Calculated properties

| crystal | system | method | remark | result |
|---|---|---|---|---|
| gaseous ZnMe(NHtBu) | name: (tert-butylamido)(methyl)zinc | G0W0@ωB97X-D3(BJ)//ωB97X-D3(BJ) | not checked against measurements | electron binding energy of occupied level 2, numbered downward from the highest with degenerate levels taken together 10.2 eV; electron binding energy of occupied level 3, numbered downward from the highest with degenerate levels taken together 11.4 eV; electron binding energy of occupied level 4, numbered downward from the highest with degenerate levels taken together 11.9 eV; electron binding energy of occupied level 5, numbered downward from the highest with degenerate levels taken together 12.1 eV; electron binding energy of occupied level 6, numbered downward from the highest with degenerate levels taken together 12.9 eV; electron binding energy of occupied level 7, numbered downward from the highest with degenerate levels taken together 13.0 eV |
| gaseous GaCl(AsH3) | name: (arsine)chlorogallium | G0W0@ωB97X-D3(BJ)//ωB97X-D3(BJ) | not checked against measurements | electron binding energy of occupied level 2, numbered downward from the highest with degenerate levels taken together 10.4 eV; electron binding energy of occupied level 3, numbered downward from the highest with degenerate levels taken together 11.0 eV; electron binding energy of occupied level 4, numbered downward from the highest with degenerate levels taken together 11.3 eV; electron binding energy of occupied level 5, numbered downward from the highest with degenerate levels taken together 13.4 eV; electron binding energy of occupied level 6, numbered downward from the highest with degenerate levels taken together 13.9 eV; electron binding energy of occupied level 7, numbered downward from the highest with degenerate levels taken together 20.9 eV |
| gaseous SbHBr2 | name: dibromohydridoantimony | G0W0@ωB97X-D3(BJ)//ωB97X-D3(BJ) | not checked against measurements | electron binding energy of occupied level 2, numbered downward from the highest with degenerate levels taken together 10.6 eV; electron binding energy of occupied level 3, numbered downward from the highest with degenerate levels taken together 10.9 eV; electron binding energy of occupied level 4, numbered downward from the highest with degenerate levels taken together 11.9 eV; electron binding energy of occupied level 5, numbered downward from the highest with degenerate levels taken together 12.8 eV; electron binding energy of occupied level 6, numbered downward from the highest with degenerate levels taken together 13.2 eV; electron binding energy of occupied level 7, numbered downward from the highest with degenerate levels taken together 18.4 eV |
| gaseous BiH3 | name: bismuth trihydride | G0W0@ωB97X-D3(BJ)//ωB97X-D3(BJ) | not checked against measurements | electron binding energy of occupied level 2, numbered downward from the highest with degenerate levels taken together 11.8 eV; electron binding energy of occupied level 3, numbered downward from the highest with degenerate levels taken together 19.5 eV |
| gaseous SnMeBr3 | name: tribromo(methyl)tin | G0W0@ωB97X-D3(BJ)//ωB97X-D3(BJ) | not checked against measurements | electron binding energy of occupied level 2, numbered downward from the highest with degenerate levels taken together 10.8 eV; electron binding energy of occupied level 3, numbered downward from the highest with degenerate levels taken together 11.3 eV; electron binding energy of occupied level 4, numbered downward from the highest with degenerate levels taken together 12.6 eV; electron binding energy of occupied level 5, numbered downward from the highest with degenerate levels taken together 15.3 eV; electron binding energy of occupied level 6, numbered downward from the highest with degenerate levels taken together 16.5 eV; electron binding energy of occupied level 7, numbered downward from the highest with degenerate levels taken together 23.3 eV |
| gaseous GaEt2Cl | name: chlorodiethylgallium | G0W0@ωB97X-D3(BJ)//ωB97X-D3(BJ) | not checked against measurements | electron binding energy of occupied level 2, numbered downward from the highest with degenerate levels taken together 11.0 eV; electron binding energy of occupied level 3, numbered downward from the highest with degenerate levels taken together 11.3 eV; electron binding energy of occupied level 4, numbered downward from the highest with degenerate levels taken together 12.7 eV; electron binding energy of occupied level 5, numbered downward from the highest with degenerate levels taken together 13.1 eV; electron binding energy of occupied level 6, numbered downward from the highest with degenerate levels taken together 13.3 eV; electron binding energy of occupied level 7, numbered downward from the highest with degenerate levels taken together 13.5 eV |
| gaseous GaCl2(OMe) | name: dichloro(methoxo)gallium | G0W0@ωB97X-D3(BJ)//ωB97X-D3(BJ) | not checked against measurements | electron binding energy of occupied level 2, numbered downward from the highest with degenerate levels taken together 11.6 eV; electron binding energy of occupied level 3, numbered downward from the highest with degenerate levels taken together 12.1 eV; electron binding energy of occupied level 4, numbered downward from the highest with degenerate levels taken together 12.5 eV; electron binding energy of occupied level 5, numbered downward from the highest with degenerate levels taken together 12.8 eV; electron binding energy of occupied level 6, numbered downward from the highest with degenerate levels taken together 13.4 eV; electron binding energy of occupied level 7, numbered downward from the highest with degenerate levels taken together 14.9 eV |
| gaseous GaEt3 | name: triethylgallium (TEGa) | G0W0@ωB97X-D3(BJ)//ωB97X-D3(BJ) | not checked against measurements | electron binding energy of occupied level 2, numbered downward from the highest with degenerate levels taken together 12.3 eV; electron binding energy of occupied level 3, numbered downward from the highest with degenerate levels taken together 12.8 eV; electron binding energy of occupied level 4, numbered downward from the highest with degenerate levels taken together 14.4 eV; electron binding energy of occupied level 5, numbered downward from the highest with degenerate levels taken together 14.9 eV; electron binding energy of occupied level 6, numbered downward from the highest with degenerate levels taken together 19.8 eV; electron binding energy of occupied level 7, numbered downward from the highest with degenerate levels taken together 23.7 eV |
| gaseous Sn(NHMe)4 | name: tetrakis(methylamido)tin | G0W0@ωB97X-D3(BJ)//ωB97X-D3(BJ) | not checked against measurements | electron binding energy of occupied level 2, numbered downward from the highest with degenerate levels taken together 8.9 eV; electron binding energy of occupied level 3, numbered downward from the highest with degenerate levels taken together 9.7 eV; electron binding energy of occupied level 4, numbered downward from the highest with degenerate levels taken together 11.2 eV; electron binding energy of occupied level 5, numbered downward from the highest with degenerate levels taken together 12.0 eV; electron binding energy of occupied level 6, numbered downward from the highest with degenerate levels taken together 13.3 eV; electron binding energy of occupied level 7, numbered downward from the highest with degenerate levels taken together 13.7 eV |
| gaseous InBr3(thf) | name: tribromo(tetrahydrofuran)indium | G0W0@ωB97X-D3(BJ)//ωB97X-D3(BJ) | not checked against measurements | electron binding energy of occupied level 2, numbered downward from the highest with degenerate levels taken together 10.4 eV; electron binding energy of occupied level 3, numbered downward from the highest with degenerate levels taken together 10.7 eV; electron binding energy of occupied level 4, numbered downward from the highest with degenerate levels taken together 11.5 eV; electron binding energy of occupied level 5, numbered downward from the highest with degenerate levels taken together 11.6 eV; electron binding energy of occupied level 6, numbered downward from the highest with degenerate levels taken together 11.8 eV; electron binding energy of occupied level 7, numbered downward from the highest with degenerate levels taken together 13.1 eV |
| gaseous Sr(O2CH)2 | name: bis(formato)strontium | G0W0@ωB97X-D3(BJ)//ωB97X-D3(BJ) | not checked against measurements | electron binding energy of occupied level 2, numbered downward from the highest with degenerate levels taken together 11.2 eV; electron binding energy of occupied level 3, numbered downward from the highest with degenerate levels taken together 11.7 eV; electron binding energy of occupied level 4, numbered downward from the highest with degenerate levels taken together 15.0 eV; electron binding energy of occupied level 5, numbered downward from the highest with degenerate levels taken together 15.8 eV; electron binding energy of occupied level 6, numbered downward from the highest with degenerate levels taken together 16.6 eV; electron binding energy of occupied level 7, numbered downward from the highest with degenerate levels taken together 19.8 eV |
| gaseous Mg(vinyl)2 | name: divinylmagnesium | G0W0@ωB97X-D3(BJ)//ωB97X-D3(BJ) | not checked against measurements | electron binding energy of occupied level 2, numbered downward from the highest with degenerate levels taken together 9.8 eV; electron binding energy of occupied level 3, numbered downward from the highest with degenerate levels taken together 10.4 eV; electron binding energy of occupied level 4, numbered downward from the highest with degenerate levels taken together 13.4 eV; electron binding energy of occupied level 5, numbered downward from the highest with degenerate levels taken together 15.1 eV; electron binding energy of occupied level 6, numbered downward from the highest with degenerate levels taken together 18.2 eV; electron binding energy of occupied level 7, numbered downward from the highest with degenerate levels taken together 18.3 eV |
| gaseous In(SiH3) | name: (silyl)indium | G0W0@ωB97X-D3(BJ)//ωB97X-D3(BJ) | not checked against measurements | electron binding energy of occupied level 2, numbered downward from the highest with degenerate levels taken together 11.8 eV; electron binding energy of occupied level 3, numbered downward from the highest with degenerate levels taken together 12.1 eV; electron binding energy of occupied level 4, numbered downward from the highest with degenerate levels taken together 17.0 eV; electron binding energy of occupied level 5, numbered downward from the highest with degenerate levels taken together 24.5 eV |
| gaseous In(CF3)3 | name: tris(trifluoromethyl)indium | G0W0@ωB97X-D3(BJ)//ωB97X-D3(BJ) | not checked against measurements | electron binding energy of occupied level 2, numbered downward from the highest with degenerate levels taken together 14.3 eV; electron binding energy of occupied level 3, numbered downward from the highest with degenerate levels taken together 15.5 eV; electron binding energy of occupied level 4, numbered downward from the highest with degenerate levels taken together 16.0 eV; electron binding energy of occupied level 5, numbered downward from the highest with degenerate levels taken together 17.0 eV; electron binding energy of occupied level 6, numbered downward from the highest with degenerate levels taken together 19.3 eV; electron binding energy of occupied level 7, numbered downward from the highest with degenerate levels taken together 20.0 eV |
| gaseous TeEt2 | name: diethyltellurium | G0W0@ωB97X-D3(BJ)//ωB97X-D3(BJ) | not checked against measurements | electron binding energy of occupied level 2, numbered downward from the highest with degenerate levels taken together 9.9 eV; electron binding energy of occupied level 3, numbered downward from the highest with degenerate levels taken together 10.7 eV; electron binding energy of occupied level 4, numbered downward from the highest with degenerate levels taken together 12.9 eV; electron binding energy of occupied level 5, numbered downward from the highest with degenerate levels taken together 13.4 eV; electron binding energy of occupied level 6, numbered downward from the highest with degenerate levels taken together 14.5 eV; electron binding energy of occupied level 7, numbered downward from the highest with degenerate levels taken together 15.4 eV |
| gaseous GaMe2(hfac) | name: (hexafluoroacetylacetonato)dimethylgallium | G0W0@ωB97X-D3(BJ)//ωB97X-D3(BJ) | not checked against measurements | electron binding energy of occupied level 2, numbered downward from the highest with degenerate levels taken together 10.8 eV; electron binding energy of occupied level 3, numbered downward from the highest with degenerate levels taken together 11.5 eV; electron binding energy of occupied level 4, numbered downward from the highest with degenerate levels taken together 11.8 eV; electron binding energy of occupied level 5, numbered downward from the highest with degenerate levels taken together 13.4 eV; electron binding energy of occupied level 6, numbered downward from the highest with degenerate levels taken together 14.1 eV; electron binding energy of occupied level 7, numbered downward from the highest with degenerate levels taken together 14.4 eV |
| gaseous GaMe | name: methylgallium | G0W0@ωB97X-D3(BJ)//ωB97X-D3(BJ) | not checked against measurements | electron binding energy of occupied level 2, numbered downward from the highest with degenerate levels taken together 12.9 eV; electron binding energy of occupied level 3, numbered downward from the highest with degenerate levels taken together 13.7 eV; electron binding energy of occupied level 4, numbered downward from the highest with degenerate levels taken together 21.7 eV; electron binding energy of occupied level 5, numbered downward from the highest with degenerate levels taken together 25.9 eV |
| gaseous SnI2 | name: tin diiodide | G0W0@ωB97X-D3(BJ)//ωB97X-D3(BJ) | not checked against measurements | electron binding energy of occupied level 2, numbered downward from the highest with degenerate levels taken together 9.4 eV; electron binding energy of occupied level 3, numbered downward from the highest with degenerate levels taken together 9.7 eV; electron binding energy of occupied level 4, numbered downward from the highest with degenerate levels taken together 10.3 eV; electron binding energy of occupied level 5, numbered downward from the highest with degenerate levels taken together 10.6 eV; electron binding energy of occupied level 6, numbered downward from the highest with degenerate levels taken together 11.2 eV; electron binding energy of occupied level 7, numbered downward from the highest with degenerate levels taken together 15.1 eV |
| gaseous MgI(OH) | name: hydroxoiodomagnesium | G0W0@ωB97X-D3(BJ)//ωB97X-D3(BJ) | not checked against measurements | electron binding energy of occupied level 2, numbered downward from the highest with degenerate levels taken together 11.1 eV; electron binding energy of occupied level 3, numbered downward from the highest with degenerate levels taken together 11.3 eV; electron binding energy of occupied level 4, numbered downward from the highest with degenerate levels taken together 16.5 eV; electron binding energy of occupied level 5, numbered downward from the highest with degenerate levels taken together 20.6 eV; electron binding energy of occupied level 6, numbered downward from the highest with degenerate levels taken together 29.6 eV |
| gaseous GaH2(OEt) | name: ethoxodihydridogallium | G0W0@ωB97X-D3(BJ)//ωB97X-D3(BJ) | not checked against measurements | electron binding energy of occupied level 2, numbered downward from the highest with degenerate levels taken together 10.6 eV; electron binding energy of occupied level 3, numbered downward from the highest with degenerate levels taken together 11.6 eV; electron binding energy of occupied level 4, numbered downward from the highest with degenerate levels taken together 13.2 eV; electron binding energy of occupied level 5, numbered downward from the highest with degenerate levels taken together 13.4 eV; electron binding energy of occupied level 6, numbered downward from the highest with degenerate levels taken together 14.0 eV; electron binding energy of occupied level 7, numbered downward from the highest with degenerate levels taken together 14.7 eV |